Calculated properties

We ran LDA on Pt1 Si1 in Pm-3m (keeping the RuSi lattice) and found that its density of states within about 0.2 eV of the Fermi level is 0.262 states/eV per atom and its mean Fermi velocity is 11.35 10⁵ m/s.
We ran LDA on TaWGe2Si2 in Cmmm and found that its density of states within about 0.2 eV of the Fermi level is 0.253 states/eV per atom.